clean (111) surface of rhodium, surface Rh atom (bonded to 9 Rh, and to Si of the adsorbate; level with the adsorbate-free surface's top heavy atom; one of 2 alike) beside the adsorbed product of the step SiH2Cl* → SiH2* + Cl* (earlier: SiH2Cl2 dissociates at its bond to Cl), coverage 1.01 per nm² / RPBE ΔSCF on r2SCAN+rVV10 geometries (remark: its lab check passed, but had no case like this; the product may have lower forms) / EB(Rh 3d5/2) (EF = 0, calibrated to one experimental line): 306.89 eV / Rh 3d5/2 relative binding energy (substrate line set to zero): -0.33 eV